DFT results

Within HSE06 hybrid DFT, an As_N center in β-Si₃N₄ (charge -3, spin 1/2, on the N site with 3 Si at a mean 1.74 Å, about C1 symmetry, nucleus: N with 3 Si at 1.70 to 1.82 Å, 4.11 Å from the atom with the most spin) (remark: this charge is never the stable one) is found to have an isotropic ¹⁴N hyperfine coupling a of 17.9 MHz, an axial ¹⁴N hyperfine coupling b (A∥ = a + 2b) of 2.24 MHz, a quadrupole coupling eQVzz/h of ¹⁴N of -2.25 MHz, a field-gradient asymmetry η of 0.07, a net spin on the atom (in its Voronoi cell) of 0.051 electrons and a net s spin on the atom (in its PAW sphere) of 0.006 electrons.
Within HSE06 hybrid DFT, Hᵢ-N_O in sinoite (Si₂N₂O) (charge +1, spin 1/2, about Cs symmetry, nucleus: N with 3 Si at 1.70 to 1.74 Å, 2.74 Å from the atom with the most spin, mean of 2 alike) is found to have an isotropic ¹⁴N hyperfine coupling a of 1.66 MHz, an axial ¹⁴N hyperfine coupling b (A∥ = a + 2b) of 2.83 MHz, a quadrupole coupling eQVzz/h of ¹⁴N of -1.78 MHz, a field-gradient asymmetry η of 0.07, a net spin on the atom (in its Voronoi cell) of 0.048 electrons and a net s spin on the atom (in its PAW sphere) of 0.001 electrons.
Within PBEsol on HSE06 geometries, a V_N center in cubic BN (charge +2, spin 1/2, about Td symmetry, nucleus: N with 4 B at 1.54 to 1.57 Å, 3.78 Å from the atom with the most spin, mean of 12 alike) is found to have an isotropic ¹⁴N hyperfine coupling a of 1.13 MHz, an axial ¹⁴N hyperfine coupling b (A∥ = a + 2b) of 0.17 MHz, a quadrupole coupling eQVzz/h of ¹⁴N of 0.13 MHz and a net spin on the atom (in its Voronoi cell) of 0.003 electrons.
Within PBEsol on HSE06 geometries, a Nᵢ center in wurtzite GaN (space group P6₃mc, no. 186) (charge 0, spin 1/2, about Cs symmetry, nucleus: N with 1 N at 1.34 Å and 2 Ga at 1.88 to 1.90 Å, part of the defect and with the most spin) is found to have an isotropic ¹⁴N hyperfine coupling a of 15.3 MHz, an axial ¹⁴N hyperfine coupling b (A∥ = a + 2b) of 28.0 MHz, a quadrupole coupling eQVzz/h of ¹⁴N of -2.61 MHz and a net spin on the atom (in its Voronoi cell) of 0.552 electrons.